Simulation summary

Crystal  Space group  System  Functional  Remark  Isotropic component of the ⁹¹Zr hyperfine tensor [MHz]
monoclinic ZrO2  P21/c  Al on Zr's site next to Ta on Zr's site, charge -1, spin 1/2, about C1 symmetry, nucleus: Zr with 7 O at 2.06 to 2.34 Å, 3.24 Å from the atom with the most spin  PBEsol on HSE06 geometries  hardly checked against measurements for such a metal; the isotropic part is numerically unsure by about 3 MHz; the isotropic part lacks core polarization  13.7